First-principles data

adsorbate-free Ru (0001) facet, surface Ru atom (bonded to 9 Ru, and to Mo of the adsorbate; level with the adsorbate-free surface's top heavy atom) beside the adsorbed product of the step MoCl5 → MoCl4* + Cl*, at a coverage of 0.99/nm²
functional: PBEsol ΔSCF on r2SCAN+rVV10 geometries
remark: its lab check passed, but had no case like this; the product may have lower forms
Ru 3d5/2 binding energy (referenced to the Fermi level, calibrated to one measured line): 279.96 eV
ΔBE(Ru 3d5/2) vs. the substrate peak: -0.03 eV